Compound, Space group, Theory, Atomic volume [Å^3/atom]
monoclinic CuAgSiSe3, P21, r2SCAN+D4, 22